[r2SCAN+rVV10] vanadium molybdenum tantalum selenide (VMo₂TaSe₈) in P3m1, No. 156, uniaxial ε_[112̄0] = +1.5%, ε⊥ = 0: magnetic moment per atom = 0.1 μB/atom
[DFT (r2SCAN)] manganese germanide (Mn₃Ge) in P6₃/mmc, No. 194, uniaxially strained by +2.4% along [11̄00]: magnetic moment per atom = 1.4 μB/atom; vs experiment: unstrained Mn3Ge (D0_22, I4/mmm): saturation moment per atom = 0.23 μB (298 K, composition Mn3.4Ge)
[rVV10+SOC] CeHI₂ in R3m, No. 160: magnetic moment per atom = 0.2 μB/atom
[DFT (r2SCAN)] YCo₂Zn intermetallic in Pmma, No. 51: magnetic moment per atom = 0.8 μB/atom
[DFT-PBEsol] VCo intermetallic in Pm3̄m, No. 221, uniaxially strained by +1.5% along [111]: magnetic moment per atom = 0.9 μB/atom
[r2SCAN+D3(BJ)] europium oxybromide (EuOBr) in P4/nmm, No. 129, uniaxial ε_[001] = +2.4%, ε⊥ = 0: magnetic moment per atom = 2.0 μB/atom
[DFT-PBEsol] GdScGa intermetallic in I4/mmm, No. 139, cell parameters taken from GdScSi: magnetic moment per atom = 2.4 μB/atom
[SCAN] titanium iron silicide (TiFe₂Si) in Fm3̄m, No. 225, cell parameters taken from TiFe₂Ge: magnetic moment per atom = 0.0 μB/atom
[MS-PBEl] TaCoNi₂Al₄ intermetallic in P4/mmm, No. 123: magnetic moment per atom = 0.1 μB/atom
[hybrid DFT (HSE06)] NiSeO4 in Cmcm (remark: not the ground state): magnetic moment per atom = 0.3 μB/atom
[hybrid DFT (HSE06)] CoAgPtNiAl₄ in Pmmm, No. 47 (remark: doubtful: it relaxed to a cell whose proportions differ from the given one's by over 8%): magnetic moment per atom = 0.2 μB/atom
[DFT-PBE] magnesium vanadium aluminum silicide (Mg₃VAl₉Si₅) in P6̄2m, No. 189: magnetic moment per atom = 0.0 μB/atom
[DFT-PBEsol] HfMnIr₂Co₂Ga₂ in P4̄m2, No. 115: magnetic moment per atom = 0.6 μB/atom
[hybrid DFT (HSE06)] MnS in P42/mnm, at 10 GPa: magnetic moment per atom = 0.0 μB/atom
[HSE12s] MnPd4Cu in P-1: magnetic moment per atom = 0.0 μB/atom
[DFT-PBEsol] MnFe₃Ni₁₂ intermetallic in P4/mmm, No. 123, cell parameters taken from MnPd₃Ni₁₂: magnetic moment per atom = 1.2 μB/atom